{"formula": "hexagonal BaTiO3", "sg": "P63/mmc", "case": "V substituting for Ti (site 1 of 2), 1 in 6", "xc": "MVS", "net μ_spin per cell [μB]": 1.022, "maximum spin magnetic moment on a single atom [μB]": 0.928}
{"formula": "monoclinic HfO2", "case": "hafnium-site magnesium (Mg_Hf), 12.5% Mg", "xc": "GGA-PBEsol", "net μ_spin per cell [μB]": 2, "maximum spin magnetic moment on a single atom [μB]": 0.433}
{"formula": "Fr2TlAlF6", "sg": "Fm-3m, no. 225", "case": "aluminum-site germanium (Ge_Al), 14.3% Ge", "xc": "r²SCAN", "net μ_spin per cell [μB]": 1, "maximum spin magnetic moment on a single atom [μB]": 0.285}
{"formula": "BiBO3", "sg": "P2_1/c, no. 14", "case": "bismuth-site hafnium (Hf_Bi), 1 in 8", "xc": "r2SCAN+D3(BJ)-ATM", "net μ_spin per cell [μB]": 1, "maximum spin magnetic moment on a single atom [μB]": 0.210}